Computed values

When a VRh3/c-BN(110) Schottky junction is calculated with r2SCAN with HSE06 band edges (remark: this method failed its lab check), the Ec − EF at the interface is 3.11 eV and the EF − Ev at the interface is 2.67 eV.

We ran r2SCAN with hybrid band edges on the 4H-SiC–a-Ba0.9Ga0.1O1.05 interface (remark: a learned potential made the glass; this method failed a lab check: barrier for electrons) and found that its CBM of Ba0.9Ga0.1O1.05 relative to 4H-SiC is -0.254 eV.

We ran r2SCAN+rVV10 with HSE06 band edges on single-layer arsenene supported on Mo(100) (remark: the sheet didn't stay whole; this method failed a lab check: a barrier's change between two contacts, against spectra) and found that its Ec − EF at the interface is 0.965 eV and its EF − Ev at the interface is 1.14 eV.

We ran r2SCAN with hybrid band edges on the GaN–a-Hf0.5Sr0.5O1.29N0.14 interface (remark: a learned potential made the glass; this method failed a lab check: barrier for electrons) and found that its CBM of Hf0.5Sr0.5O1.29N0.14 relative to GaN is 1.959 eV.

We ran r2SCAN with HSE06 band edges on a Mo3Os/SiGe(110) Schottky junction (remark: this method failed its lab check) and found that its Ec − EF at the interface is 0.76 eV and its EF − Ev at the interface is 0.27 eV.

When P63/mmc Os(0001) on P3221 SiO2(01-11) is calculated with r2SCAN+rVV10 with HSE06 band edges (remark: this method failed a lab check: a barrier's change between two metals on one substrate), the Ec − EF at the interface is 3.50 eV and the EF − Ev at the interface is 4.37 eV.

When cubic CoSi(100) on top of cubic Ge(100) is calculated with r2SCAN+rVV10 with HSE06 band edges (remark: this method failed a lab check: a barrier's change between two metals on one substrate), the Ec − EF at the interface is 0.71 eV and the EF − Ev at the interface is -0.04 eV.

When a TiRu/ZnTe(110) Schottky junction is calculated with r2SCAN with HSE06 band edges (remark: this method failed its lab check), the Ec − EF at the interface is 0.78 eV and the EF − Ev at the interface is 1.18 eV.

We ran r2SCAN+rVV10 with HSE06 band edges on Ni(111)/Ti-ended PbTiO3(100) (tetragonal perovskite type) and found that its Ec − EF at the interface is 0.95 eV.

We ran r2SCAN+rVV10 with HSE06 band edges on Cr(110)/LaInO3(100) (orthorhombic perovskite type) and found that its Ec − EF at the interface is 0.57 eV.

We ran r2SCAN with hybrid band edges on the GaN–a-Ti0.9Sn0.1O2 interface (remark: a learned potential made the glass; this method failed a lab check: barrier for electrons) and found that its CBM of Ti0.9Sn0.1O2 relative to GaN is 0.514 eV.

We ran r2SCAN with HSE06 band edges on a VPt/AlGaN2(000-1) Schottky junction (remark: this method failed its lab check) and found that its Ec − EF at the interface is 2.17 eV and its EF − Ev at the interface is 2.02 eV.

When I41/amd Sn(101) on C2/c Y2SiO5(20-1) is calculated with r2SCAN+rVV10 with HSE06 band edges (remark: this method failed a lab check: a barrier's change between two metals on one substrate), the Ec − EF at the interface is 2.17 eV and the EF − Ev at the interface is 4.39 eV.

We ran r2SCAN+rVV10 with HSE06 band edges on orthorhombic Y3Ge5(010) on top of tetragonal TmOI(001) (remark: this method failed a lab check: a barrier's change between two metals on one substrate; 4f levels left out) and found that its Ec − EF at the interface is 0.61 eV and its EF − Ev at the interface is 3.40 eV.

We ran r2SCAN+rVV10 with HSE06 band edges on δ-Ni2Si(001) on top of trigonal GaAsO4(01-12) (remark: this method failed a lab check: a barrier's change between two metals on one substrate) and found that its Ec − EF at the interface is 0.82 eV and its EF − Ev at the interface is 4.49 eV.

When single-layer MoS2 supported on Au(110) is calculated with r2SCAN+rVV10 with HSE06 band edges (remark: this method failed a lab check: a barrier's change between two contacts, against spectra), the Ec − EF at the interface is 0.48 eV and the EF − Ev at the interface is 1.597 eV.